Task: estimate the PBEsol on r2SCAN+rVV10 geometries result for a free-standing (010) film of 6 cation layers cut from polar orthorhombic (Pca21) ZrO2 (polar axis c, with 1 × (O replaced by NH) on each face per 27 Å² cell) (remark: not checked against measurements).
Answer: E$_{surf}$ (mean of both faces, relative to the crystal and free NH3 and H2O at 0 K) 2.50 J/m^2, excess energy over the bulk monoclinic (P21/c) polymorph and free NH$_{3}$ and H$_{2}$O molecules at 0 K 748.3 meV per cation, parent-crystal ΔE vs. bulk monoclinic (P21/c) 52.3 meV per cation and formation energy per NH replacing one O of the pristine slab, using NH$_{3}$ and producing H$_{2}$O (negative if favorable) 1.316 eV

Q: What does LDA on r2SCAN+rVV10 geometries give for a freestanding HfO$_{2}$ membrane with (001) faces and 12 cation layers, derived from the polar oIII polymorph (Pca2_1) (c-axis polarization, 1×2 surface periodicity, positive face gaining and negative face losing 1 O²⁻ per 52 Å²) (remark: not checked against measurements)?
A: The E$_{surf}$ (mean of both faces) is 2.24 J/m^2, the E$_{rel}$ (reference: bulk monoclinic P21/c) is 353.9 meV per cation, the parent-crystal ΔE vs. bulk monoclinic (P21/c) is 48.6 meV per cation and the ΔE$_{vac}$ (P+ surface minus P− surface) is -0.04 eV.

Q: What does r2SCAN on r2SCAN+rVV10 geometries give for an unsupported 8-cation-layer Hf$_{0.5}$Zr$_{0.5}$O$_{2}$ ($\bar{1}$01) slab cleaved from the monoclinic P21/c phase (alternating planes of hafnium and zirconium, subjected to a biaxial strain of -1.5%, pristine surfaces) (remark: not checked against measurements)?
A: The E$_{surf}$ (mean of both faces, relative to the equally strained crystal) is 1.51 J/m^2, the energy with respect to strain-free monoclinic bulk (P21/c) is 420.2 meV per cation, the parent-crystal energy at the film's strain, referenced to the bulk monoclinic P21/c phase at zero strain is 19.8 meV per cation and the abs. face-to-face vacuum-level offset is 0.00 eV.